{"formula": "gaseous CoO2", "case": "name: cobalt dioxide", "xc": "ωB97M-V//ωB97X-D3(BJ)", "remark": "a ground state's spin is unsure; spin-contaminated", "O 2p contribution to the hole orbital after ionisation without geometry relaxation [%]": 88, "Co 3d contribution to the hole orbital after ionisation without geometry relaxation [%]": 11, "RMS radius of the orbital vacated by vertical ionization [Å]": 1.1}
{"formula": "gaseous Ba(OH)2", "case": "name: dihydroxobarium", "xc": "ωB97M-V//ωB97X-D3(BJ)", "O 2p contribution to the hole orbital after ionisation without geometry relaxation [%]": 96, "RMS radius of the orbital vacated by vertical ionization [Å]": 2.2}
{"formula": "gaseous AuO", "case": "name: gold monoxide", "xc": "ωB97M-V//ωB97X-D3(BJ)", "O 2p contribution to the hole orbital after ionisation without geometry relaxation [%]": 84, "Au 5d contribution to the hole orbital after ionisation without geometry relaxation [%]": 14, "RMS radius of the orbital vacated by vertical ionization [Å]": 1.2}
{"formula": "gaseous GeF3(OH)", "case": "name: trifluoro(hydroxy)germane", "xc": "ωB97M-V//ωB97X-D3(BJ)", "O 2p contribution to the hole orbital after ionisation without geometry relaxation [%]": 90, "F 2p contribution to the hole orbital after ionisation without geometry relaxation [%]": 8, "RMS radius of the orbital vacated by vertical ionization [Å]": 1.1}
{"formula": "gaseous TiCl(OMe)3", "case": "name: chlorotrimethoxotitanium", "xc": "ωB97M-V//ωB97X-D3(BJ)", "O 2p contribution to the hole orbital after ionisation without geometry relaxation [%]": 46, "Cl 3p contribution to the hole orbital after ionisation without geometry relaxation [%]": 40, "H 1s contribution to the hole orbital after ionisation without geometry relaxation [%]": 8, "C 2p contribution to the hole orbital after ionisation without geometry relaxation [%]": 4, "RMS radius of the orbital vacated by vertical ionization [Å]": 2.2}
{"formula": "gaseous SnMe(OMe)3", "case": "name: trimethoxo(methyl)tin", "xc": "ωB97M-V//ωB97X-D3(BJ)", "O 2p contribution to the hole orbital after ionisation without geometry relaxation [%]": 78, "H 1s contribution to the hole orbital after ionisation without geometry relaxation [%]": 14, "C 2p contribution to the hole orbital after ionisation without geometry relaxation [%]": 7, "RMS radius of the orbital vacated by vertical ionization [Å]": 1.8}
{"formula": "gaseous EtPO3H2", "case": "name: ethylphosphonic acid", "xc": "ωB97M-V//ωB97X-D3(BJ)", "O 2p contribution to the hole orbital after ionisation without geometry relaxation [%]": 76, "C 2p contribution to the hole orbital after ionisation without geometry relaxation [%]": 14, "RMS radius of the orbital vacated by vertical ionization [Å]": 1.6}
{"formula": "gaseous Sn(OH)(dmap)", "case": "name: (1-dimethylamino-2-propoxo)(hydroxo)tin", "xc": "ωB97M-V//ωB97X-D3(BJ)", "O 2p contribution to the hole orbital after ionisation without geometry relaxation [%]": 34, "Sn 5s contribution to the hole orbital after ionisation without geometry relaxation [%]": 28, "Sn 5p contribution to the hole orbital after ionisation without geometry relaxation [%]": 25, "C 2p contribution to the hole orbital after ionisation without geometry relaxation [%]": 5, "RMS radius of the orbital vacated by vertical ionization [Å]": 2.0}